When a 2D slab of GeSSe is calculated with HSE06, the theoretical minimum vertical band gap is 1.400 eV.

When Pb2NbZrO6 (Fm-3m) (+1.5% uniaxial strain along [110]) is calculated with PET-OMAD-S (machine-learned potential), the strain-induced change in total energy is 1.102 meV per atom and the uniaxial tensile stress (negative in compression) is 1.751 GPa.

We ran WC on LiSbS2 (P3m1) and found that its harmonic mean of the directional hole effective masses is 0.120 m₀.

We ran PBE0 on ε-iron monosilicide (P213) (+1% biaxial strain in the (111) plane) and found that its theoretical VBM–CBM gap is 2.28 eV. In the lab, unstrained FeSi (ε, B20, P213) shows a band gap of 0.06 eV.